First-principles data

Formula  System  Functional  Remark  Result
α-cristobalite SiO2 (101) with silanol number α_OH = 4.9 nm⁻² (single silanols)  surface O atom (bonded to Si, and to Ge of the adsorbate; 0.1 Å below the adsorbate-free surface's top heavy atom) beside the adsorbed product of the step Ge-O-H* + Hf(NMe2)4 → Ge-O-Hf(NMe2)3* + HNMe2 (earlier: GeCl4 binds at O-H and loses Cl as HCl, then H2O replaces the grafted group's Cl with OH, releasing HCl (three times)), coverage 0.61 × 10¹⁴ cm⁻²  r2SCAN ΔSCF on r2SCAN+rVV10 geometries  its lab check passed, but had no case like this; the product may have lower forms  O 1s XPS peak position on a binding-energy scale zeroed at the adsorbate-free surface's vacuum level and calibrated with one measured line 537.35 eV; XPS chemical shift of O 1s from the substrate component -0.62 eV; O 1s initial-state shift vs. the substrate line -0.27 eV; O 1s core-level shift from the substrate line (final-state part only) -0.35 eV
(-111) face of monoclinic-phase HfO2 hydroxylated to 2.3 terminal and 2.3 bridging OH nm⁻² with 2.3 coadsorbed H2O nm⁻²  surface O atom (bonded to 3 Hf; 2.2 Å below the surface's top heavy atom; one of 6 alike)  PBEsol ΔSCF on r2SCAN+rVV10 geometries  its lab check passed, but had no case like this  binding energy E_b of the oxygen 1s level with respect to the vacuum level on a scale anchored to one measured peak 534.46 eV; XPS chemical shift of O 1s from the substrate component -0.43 eV